At the harmonic transition-state theory on rev-vdW-DF2 level, the reaction Me-amd* → CH3NC(CH3)NCH2* + H* on Ru(10-15) (Me-amd: N,N'-dimethylacetamidinate) (remark: this method missed its lab check on barriers) shows a lg(k$_{fwd}$/s⁻¹) at 200 °C of 7.3, a lg(k$_{fwd}$/s⁻¹) at 300 °C of 8.3, a lg(k$_{fwd}$/s⁻¹) at 400 °C of 9.0 and a log10(k$_{rev}$/s⁻¹) at 300 °C, per site at unit coverages of 5.8.
According to harmonic transition-state theory on optB88-vdW//rev-vdW-DF2, MoO(C$_2$H$_4$)Cl$_2$* → MoOCl$_2$* + C$_2$H$_4$* on Mo(110) (remark: the same calculation in rev-vdW-DF2 missed its lab check on barriers; further bonds break past the saddle) has a lg(k$_{fwd}$/s⁻¹) at 200 °C of 7.0, a lg(k$_{fwd}$/s⁻¹) at 300 °C of 8.1, a lg(k$_{fwd}$/s⁻¹) at 400 °C of 8.9 and a log10(k$_{rev}$/s⁻¹) at 300 °C, per site at unit coverages of 6.1.